{"compound": "trigonal Ru3Ge2", "space_group": "P-3m1, no. 164", "method": "PBEsol", "ΔEf [eV/atom]": 0.04}
{"compound": "cubic InTe (indium(II) telluride)", "space_group": "Fm-3m, no. 225", "system": "[001], [110] shear strain component = +4.5%", "method": "PBEsol+SOC", "mean density of states in a window of roughly ±0.2 eV centred on EF [states/eV per atom]": 0.469, "average Fermi velocity [10⁵ m/s]": 9.784, "strain energy [meV atom⁻¹]": 2.627, "shear stress component [GPa]": 0.630}
{"compound": "trigonal K3YNb2O8", "space_group": "P-3m1, no. 164", "method": "AM05", "mh* (harmonic average over directions) [m₀]": 3.123}
{"compound": "RuGe2", "space_group": "C2/m", "system": "-1% uniaxial strain along [100]", "method": "PET-MAD-S 1.6 (machine-learned potential)", "strain energy [meV atom⁻¹]": 1.188, "σ (uniaxial, tension positive) [GPa]": -2.540}
{"compound": "Cr3Si", "space_group": "Pm-3n", "system": "-1.2% biaxial strain in the (110) plane", "method": "rSCAN", "mean density of states in a window of roughly ±0.2 eV centred on EF [states/eV per atom]": 0.648}
{"compound": "RuCoAl", "space_group": "Cmcm", "system": "-1.6% biaxial strain in the (001) plane", "method": "r2SCAN", "net magnetic moment μ [μB/atom]": 0.87}
{"compound": "monoclinic ScCuSSe", "space_group": "C2/m, no. 12", "method": "PBEsol", "ΔEf [eV/atom]": -1.25}
{"compound": "L12 NbIr3", "system": "uniaxially strained by +3% along [111]", "method": "LDA", "mean density of states in a window of roughly ±0.2 eV centred on EF [states/eV per atom]": 0.426, "average Fermi velocity [10⁵ m/s]": 5.856}
{"compound": "CaSnO3", "space_group": "R-3", "expt.": "CaSnO3 (Pnma): thermal conductivity = 0.03 W/(cm K) (337.4 K, specimen density 5.08 g/cm3, 0.57% water absorption, second run), thermal conductivity = 0.0302 W/(cm K) (317.9 K, specimen density 5.08 g/cm3, 0.57% water absorption, second run), thermal conductivity = 0.0327 W/(cm K) (318.7 K, specimen density 5.08 g/cm3, 0.57% water absorption)", "method": "PBEsol", "frequency of the lowest Γ-point optical mode (negative values denote imaginary frequencies) [cm⁻¹]": 151.3, "average κL at 300 K [W/(m K)]": 10.85, "phonon thermal conductivity perpendicular to the c-axis at 300 K [W/(m K)]": 12.04, "c-axis κ_lat at 300 K [W/(m K)]": 8.468, "directionally averaged lattice thermal conductivity at 300 K without isotope scattering [W/(m K)]": 11.00}
{"compound": "VTa3Nb2C3", "space_group": "P3m1", "method": "PBEsol", "GH [GPa]": 115.4, "Young's modulus (Voigt–Reuss–Hill average) [GPa]": 299.8, "elastic modulus C11 [GPa]": 464.4, "elastic modulus C12 [GPa]": 154.8, "elastic modulus C13 [GPa]": 131.3, "elastic modulus C33 [GPa]": 480.4}
{"compound": "orthorhombic CsRb4I4Cl", "space_group": "Immm, no. 71", "method": "PET-OMAD-S (machine-learned potential)", "compression modulus [GPa]": 11}
{"compound": "TaMn4Pt", "space_group": "F-43m", "method": "PBEsol", "polycrystalline longitudinal sound velocity [km/s]": 5.734, "vt (polycrystal) [km/s]": 2.917, "Debye characteristic temperature from elastic data [K]": 422.5}
{"compound": "Ti3V3C5N", "space_group": "P4/mmm", "method": "r2SCAN+D3(BJ)", "ΔEf [eV/atom]": -0.94}
{"compound": "monoclinic V3GaO8", "space_group": "Cm, no. 8", "system": "[010] axis strained by -3.6%, remaining dimensions unchanged", "method": "r2SCAN", "remark": "without LO-TO splitting", "maximum zone-center phonon frequency (no LO-TO splitting) [cm⁻¹]": 965}
{"compound": "RbICl2", "space_group": "P63/mmc", "method": "HSE06", "computed direct band gap [eV]": 3.404, "mh* (harmonic average over directions) [m₀]": 2.208}
{"compound": "rhombohedral Ta2GaSi", "space_group": "R3m, no. 160", "method": "r2SCAN", "cell volume per atom [Å³/atom]": 17.4}